First-principles data

* americium iridium hydride (AmIrH6) (space group R-3m): r2SCAN dNN(Ir–H) 1.65 Å, dNN(Am–H) 2.51 Å